First-principles data

* Al4AsS3 (space group #139): DFT-PBEsol formation energy -0.57 eV/atom
* Al2B5N6P (space group #160), +3% (0001) biaxial strain: PET-OMat-S (machine-learned potential) (remark: without LO-TO splitting) highest Γ-point phonon frequency 1163 cm⁻¹
* Ge4SSeTe2 (space group #6): HLE17 hole effective mass m_h* harmonically averaged over directions 1.490 mₑ
* AuTi3 (space group #123), -1% (001) biaxial strain: SCAN average DOS within approximately ±0.2 eV of the Fermi level 0.996 states/eV per atom, average Fermi velocity 2.089 10⁵ m/s
* YScInN3 (space group I4mm), -0.8% biaxial strain in the (001) plane: DFT-r2SCAN mean atomic volume 12.9 Å³/atom
* Ba3BrCl5 (space group #38): DFT-r2SCAN (remark: without LO-TO splitting) highest Γ-point phonon frequency 208 cm⁻¹
* SrCaO4 (space group C2): DFT-PBEsol mean atomic volume 13.6 Å³/atom
* C3Sc8Si3 (space group #5): DFT-r2SCAN maximum zone-centre vibrational frequency of the computational cell 554.6 cm⁻¹